Simulation summary

gallium zinc oxide (amorphous, 5 Ga per 1 Zn), Ga atom (neighbours O at 1.81, 1.82 and 1.84 Å; H at 1.56 Å; nearest metal Ga at 2.81 Å; 1.56 Å from the defect) at an O vacancy holding two H (charge +2; as one H on metal and a hydroxyl; the missing O was bonded to 3 Ga; nearest metals Ga at 1.8 Å, Ga at 1.9 Å, Ga at 2.2 Å, Ga at 3.4 Å and Ga at 3.7 Å); LAK on r2SCAN geometries (remark: such values missed their lab check; a learned potential made the glass); nuclear quadrupole coupling constant C_Q of ⁷¹Ga: -13.7 MHz; electric field gradient asymmetry parameter: 0.88